DFT results

With HSE06+SOC, we obtain for electrons in the conduction band of WSb2O6 in P-1 a Seebeck coefficient at 600 K (doping 1e+18 per cm³) of -585 μV/K, a Seebeck coefficient at 600 K (doping 1e+19 per cm³) of -387 μV/K, a Seebeck coefficient at 600 K (doping 1e+20 per cm³) of -189 μV/K and a Seebeck coefficient at 600 K (doping 1e+21 per cm³) of -31 μV/K.
Calculations on holes in AgSnVO5 in C2/c with r2SCAN+SOC (remark: The undoped crystal's own electrons and holes change the coefficient by 10 μV/K or more up to 10¹⁸ per cm³ at 900 K, and the second set's often at heavier doping and lower temperature too. Those values hang on the gap, and on giving electrons and holes the same relaxation time. r2SCAN usually makes a gap too narrow. HSE06 gives these bands a gap of 2.76 eV; The holes are so heavy that they may hop rather than move in bands, which the calculation assumes) yield a Seebeck coefficient at 600 K (doping 1e+18 per cm³) of 806 μV/K, a Seebeck coefficient at 600 K (doping 1e+19 per cm³) of 607 μV/K, a Seebeck coefficient at 600 K (doping 1e+20 per cm³) of 408 μV/K and a Seebeck coefficient at 600 K (doping 1e+21 per cm³) of 206 μV/K.
With HSE06+SOC, we obtain for electrons in the conduction band of TiS (titanium monosulphide) in P-6m2 a Seebeck coefficient at 600 K (doping 1e+18 per cm³) of 20 μV/K, a Seebeck coefficient at 600 K (doping 1e+19 per cm³) of 20 μV/K, a Seebeck coefficient at 600 K (doping 1e+20 per cm³) of 16 μV/K and a Seebeck coefficient at 600 K (doping 1e+21 per cm³) of -14 μV/K.
With r2SCAN+SOC, we obtain for holes in La2SnS5 in Pbam (remark: The undoped crystal's own electrons and holes change the coefficient by 10 μV/K or more up to 10¹⁸ per cm³ at 300 K, up to 10¹⁹ at 600 K and up to 10²⁰ at 900 K, and the second set's often at heavier doping and lower temperature too. Those values, of which some even have their sign reversed, hang on the gap, and on giving electrons and holes the same relaxation time. r2SCAN usually makes a gap too narrow. HSE06 gives these bands a gap of 0.60 eV) a Seebeck coefficient at 600 K (doping 1e+18 per cm³) of -62 μV/K, a Seebeck coefficient at 600 K (doping 1e+19 per cm³) of 202 μV/K, a Seebeck coefficient at 600 K (doping 1e+20 per cm³) of 228 μV/K and a Seebeck coefficient at 600 K (doping 1e+21 per cm³) of 87 μV/K.
Calculations on holes in Mg2HgCdSe4 in I-42m with r2SCAN+SOC yield a Seebeck coefficient at 600 K (doping 1e+18 per cm³) of 650 μV/K, a Seebeck coefficient at 600 K (doping 1e+19 per cm³) of 453 μV/K, a Seebeck coefficient at 600 K (doping 1e+20 per cm³) of 265 μV/K and a Seebeck coefficient at 600 K (doping 1e+21 per cm³) of 116 μV/K.
With r2SCAN+SOC, we obtain for holes in CuCd2GaSe4 in I-42m (remark: The undoped crystal's own electrons and holes change the coefficient by 10 μV/K or more up to 10¹⁸ per cm³ at 600 K and up to 10¹⁹ at 900 K, and the second set's often at heavier doping and lower temperature too. Those values, of which some even have their sign reversed, hang on the gap, and on giving electrons and holes the same relaxation time. r2SCAN usually makes a gap too narrow. HSE06 gives these bands a gap of 1.29 eV) a Seebeck coefficient at 600 K (doping 1e+18 per cm³) of 576 μV/K, a Seebeck coefficient at 600 K (doping 1e+19 per cm³) of 486 μV/K, a Seebeck coefficient at 600 K (doping 1e+20 per cm³) of 296 μV/K and a Seebeck coefficient at 600 K (doping 1e+21 per cm³) of 138 μV/K.
Calculations on holes in HgGeS in P3m1 with r2SCAN+SOC (remark: The undoped crystal's own electrons and holes change the coefficient by 10 μV/K or more up to 10¹⁸ per cm³ at 600 K and up to 10¹⁹ at 900 K, and the second set's often at heavier doping and lower temperature too. Those values hang on the gap, and on giving electrons and holes the same relaxation time. r2SCAN usually makes a gap too narrow. HSE06 gives these bands a gap of 0.94 eV) yield a Seebeck coefficient at 600 K (doping 1e+18 per cm³) of 638 μV/K, a Seebeck coefficient at 600 K (doping 1e+19 per cm³) of 455 μV/K, a Seebeck coefficient at 600 K (doping 1e+20 per cm³) of 260 μV/K and a Seebeck coefficient at 600 K (doping 1e+21 per cm³) of 106 μV/K.
With r2SCAN+SOC, we obtain for electrons in the conduction band of BaSr4O5 in C2/m a Seebeck coefficient at 600 K (doping 1e+18 per cm³) of -605 μV/K, a Seebeck coefficient at 600 K (doping 1e+19 per cm³) of -408 μV/K, a Seebeck coefficient at 600 K (doping 1e+20 per cm³) of -219 μV/K and a Seebeck coefficient at 600 K (doping 1e+21 per cm³) of -73 μV/K.
Calculations on electrons in the conduction band of SrCaO2 in P4/mmm with HSE06+SOC yield a Seebeck coefficient at 600 K (doping 1e+18 per cm³) of -612 μV/K, a Seebeck coefficient at 600 K (doping 1e+19 per cm³) of -414 μV/K, a Seebeck coefficient at 600 K (doping 1e+20 per cm³) of -222 μV/K and a Seebeck coefficient at 600 K (doping 1e+21 per cm³) of -73 μV/K.
With HSE06+SOC, we obtain for electrons in the conduction band of Sr2AuN in Cmcm a Seebeck coefficient at 600 K (doping 1e+18 per cm³) of -30 μV/K, a Seebeck coefficient at 600 K (doping 1e+19 per cm³) of -43 μV/K, a Seebeck coefficient at 600 K (doping 1e+20 per cm³) of -115 μV/K and a Seebeck coefficient at 600 K (doping 1e+21 per cm³) of -25 μV/K.
With HSE06+SOC, we obtain for electrons in the conduction band of BaSrTe4 in P4/nbm a Seebeck coefficient at 600 K (doping 1e+18 per cm³) of -692 μV/K, a Seebeck coefficient at 600 K (doping 1e+19 per cm³) of -495 μV/K, a Seebeck coefficient at 600 K (doping 1e+20 per cm³) of -302 μV/K and a Seebeck coefficient at 600 K (doping 1e+21 per cm³) of -139 μV/K.
Calculations on electrons in the conduction band of SrCF in C2/m with r2SCAN+SOC yield a Seebeck coefficient at 600 K (doping 1e+18 per cm³) of -659 μV/K, a Seebeck coefficient at 600 K (doping 1e+19 per cm³) of -461 μV/K, a Seebeck coefficient at 600 K (doping 1e+20 per cm³) of -268 μV/K and a Seebeck coefficient at 600 K (doping 1e+21 per cm³) of -109 μV/K.
With HSE06+SOC, we obtain for electrons in the conduction band of Li2TaNbO6 in P4mm a Seebeck coefficient at 600 K (doping 1e+18 per cm³) of -613 μV/K, a Seebeck coefficient at 600 K (doping 1e+19 per cm³) of -415 μV/K, a Seebeck coefficient at 600 K (doping 1e+20 per cm³) of -220 μV/K and a Seebeck coefficient at 600 K (doping 1e+21 per cm³) of -51 μV/K.
Calculations on electrons in GeAs2Se4 in R-3m with r2SCAN+SOC (remark: The undoped crystal's own electrons and holes change the coefficient by 10 μV/K or more up to 10¹⁸ per cm³ at 600 K and up to 10¹⁹ at 900 K, and the second set's often at heavier doping and lower temperature too. Those values hang on the gap, and on giving electrons and holes the same relaxation time. r2SCAN usually makes a gap too narrow. HSE06 gives these bands a gap of 0.75 eV) yield a Seebeck coefficient at 600 K (doping 1e+18 per cm³) of -454 μV/K, a Seebeck coefficient at 600 K (doping 1e+19 per cm³) of -369 μV/K, a Seebeck coefficient at 600 K (doping 1e+20 per cm³) of -194 μV/K and a Seebeck coefficient at 600 K (doping 1e+21 per cm³) of -104 μV/K.
With HSE06+SOC, we obtain for electrons in the conduction band of half-Heusler titanium nickel stannide a Seebeck coefficient at 600 K (doping 1e+18 per cm³) of -415 μV/K, a Seebeck coefficient at 600 K (doping 1e+19 per cm³) of -434 μV/K, a Seebeck coefficient at 600 K (doping 1e+20 per cm³) of -246 μV/K and a Seebeck coefficient at 600 K (doping 1e+21 per cm³) of -89 μV/K.
With r2SCAN+SOC, we obtain for electrons in the conduction band of Bi2O2(TeO3) in Aem2 a Seebeck coefficient at 600 K (doping 1e+18 per cm³) of -573 μV/K, a Seebeck coefficient at 600 K (doping 1e+19 per cm³) of -375 μV/K, a Seebeck coefficient at 600 K (doping 1e+20 per cm³) of -182 μV/K and a Seebeck coefficient at 600 K (doping 1e+21 per cm³) of -18 μV/K.